Computed values

r2SCAN gives monoclinic Mg7Ni2Cu2 (C2/m) an interband imaginary permittivity ε″ at 0.5 eV of 116, an interband imaginary permittivity ε″ at 0.75 eV of 47, an interband imaginary permittivity ε″ at 1 eV of 34, an interband imaginary permittivity ε″ at 1.25 eV of 31, an interband imaginary permittivity ε″ at 1.5 eV of 28 and an interband imaginary permittivity ε″ at 2 eV of 21.
r2SCAN gives monoclinic Pt2Cu5Au2 (C2/m) an interband imaginary permittivity ε″ at 0.5 eV of 79, an interband imaginary permittivity ε″ at 0.75 eV of 44, an interband imaginary permittivity ε″ at 1 eV of 28, an interband imaginary permittivity ε″ at 1.25 eV of 24, an interband imaginary permittivity ε″ at 1.5 eV of 21 and an interband imaginary permittivity ε″ at 2 eV of 16.